First-principles data

ωB97X-D3(BJ) predicts that gaseous AsH2(SH)⁺ (doublet, cation of: (sulfanyl)arsine) has a zero-point vibrational energy (ZPVE) of 0.692 eV, a lowest harmonic vibrational frequency of 366 cm^-1 and a maximum harmonic vibrational wavenumber of 2708 cm^-1.

ωB97X-D3(BJ) predicts that gaseous 2-C4F6 (name: hexafluoro-2-butyne) has a zero-point vibrational energy (ZPVE) of 1.081 eV.

ωB97X-D3(BJ) gives gaseous AsHBr⁻ (singlet, anion of: bromohydridoarsenic) a zero-point vibrational energy (ZPVE) of 0.193 eV.

ωB97X-D3(BJ) gives gaseous InMe2(hfac) (name: (hexafluoroacetylacetonato)dimethylindium) a zero-point vibrational energy (ZPVE) of 3.790 eV.